{"compound": "MnTi3Te6", "space_group": "R-3, No. 148", "method": "r²SCAN", "magnetization M [μB per atom]": 0.29}
{"compound": "MnTaV2O8", "space_group": "Cmmm, No. 65", "method": "r2SCAN+U", "2p-projected electron count per O site in the occupied bands": 4.9, "barycentre of the filled part of the O 2p band referenced to the valence band edge E_v [eV]": -3.97}